DFT results

Formula & Space group & System & Functional & Result \\
\hline
trigonal Mo2STe3 & P3m1, No. 156 & P3m1 atomic arrangement with 18% mixed pairs & rev-vdW-DF2 & theoretical band gap 0.00 eV \\
rhombohedral Al4In3P3As4 & R3m, No. 160 & -0.8% uniaxial strain parallel to [0001] & PBEsol & unit-cell edge length a 4.076 Å; lattice parameter c 69.40 Å; mass density 4.215 g/cm^3; mean NN distance 2.450 Å; distance from phosphorus to the closest atom in its first coordination shell 2.347 Å; maximum first-shell P–neighbour separation r_max 2.545 Å \\